DFT results

When an O atom (bonded to 1 In, 1 Ga and 1 Zn; 2.58 Å from the defect) at an O vacancy holding one H (charge +1; as H on metal; the missing O was bonded to 2 In and 2 Zn; nearest metals Zn at 1.8 Å, Zn at 1.8 Å, In at 2.6 Å, In at 2.7 Å and Ga at 2.8 Å) in amorphous InGaZnO4 (cooled at 270 K/ps) is calculated with HSE06 on r2SCAN geometries (remark: such values missed their lab check; a learned potential made the glass; the sign means little, as η is near 1), the ¹⁷O quadrupolar coupling constant C_Q is 5.62 MHz.